PBE predicts that trigonal ordered AlP$_{0.5}$As$_{0.5}$ in P3m1 (+2.4% (0001) biaxial strain) has a calculated smallest direct gap of 1.558 eV.
PBEsol gives B2 TiRu in Pm-3m (at 3 GPa) a lattice constant a of 3.032 Å, a density of 8.876 g/cm³, a mean distance to the nearest neighbour of 2.626 Å, a shortest distance from Ti to its first shell of neighbours of 2.626 Å, a longest distance from Ti to its first shell of neighbours of 2.626 Å and a change in volume of -1.238 %. When TiRu (B2, Pm-3m) at ambient pressure is measured, a = 3.067 Å.
GLLB-SC gives brucite MgH2O2 in P-3m1 a calculated band gap of 8.37 eV.
PBEsol predicts that monoclinic ordered CdTe$_{0.75}$S$_{0.25}$ in Cm has an energy of formation of -0.41 eV/atom.